First-principles data

PBEsol+D3(BJ) predicts that Na2O (space group P63/mmc) (remark: doubtful: it includes the strain energy of another functional's geometry) has a formation energy of -1.09 eV/atom. As measured, Na2O (α, cubic) has a formation enthalpy of -418 kJ/mol (298 K).

MACE-MPA-0 (machine-learned potential) gives Ag₅Cr (space group Cmmm) a formation energy of 0.17 eV/atom.

PET-MAD-S 1.6 (machine-learned potential) predicts that Zn₆NbY₅ (space group Immm) has a formation energy of -0.28 eV/atom.

LDA predicts that Pb₂ZnCa₄ (space group R3̄m) (remark: doubtful: it includes the strain energy of another functional's geometry) has a formation energy of -0.54 eV/atom.

r²SCAN+SOC predicts that ZnAu₂IrSc₄ (space group R3̄m) (remark: doubtful: it includes the strain energy of another functional's geometry) has a formation energy of -0.84 eV/atom.

SevenNet-l3i5 (machine-learned potential) gives GaAu₂Ge₂ (space group Cmc2₁) a formation energy of -0.01 eV/atom.

PBEsol gives Ba2Ag2ZrSe4S (space group Cm) a formation energy of -1.29 eV/atom.

LDA gives SnHf₂Se₄Te₂ (space group C2/m) (remark: doubtful: it includes the strain energy of another functional's geometry) a formation energy of -0.78 eV/atom.

r2SCAN gives NbIrCo2 (space group Amm2) a formation energy of -0.23 eV/atom.

r2SCAN gives ordered Zn₀.₄Hg₀.₆Se₀.₂Te₀.₈ (space group Immm) a formation energy of -0.13 eV/atom.

GAM predicts that CaSbNO2 (space group I4/mcm) has a formation energy of -1.05 eV/atom.

HSE06 predicts that Pd₈W (space group I4/mmm) has a formation energy of -0.18 eV/atom.